DFT results

ScAlIn2N4 in P2/m, -1% biaxial strain in the (001) plane by HSE06 hybrid DFT (remark: doubtful: it includes the strain energy of another functional's geometry) => energy difference ΔE with respect to the unstrained lattice -3.556 meV/atom
Al4TeSeS2 in P3m1, +1.5% biaxial strain in the (0001) plane by HSE06 hybrid DFT (remark: doubtful: it includes the strain energy of another functional's geometry) => energy difference ΔE with respect to the unstrained lattice -4.021 meV/atom
AlBN2 in Cm, (100) in-plane biaxial strain of +1.6% by PET-MAD-S 1.6 (machine-learned potential) => energy difference ΔE with respect to the unstrained lattice 9.363 meV/atom, ⟨σ∥⟩ (tension positive) 10.38 GPa
WC-type molybdenum monophosphide, (0001) in-plane biaxial strain of -0.75% by CHGNet 0.3.0 (machine-learned potential) => energy difference ΔE with respect to the unstrained lattice 0.759 meV/atom, ⟨σ∥⟩ (tension positive) -1.193 GPa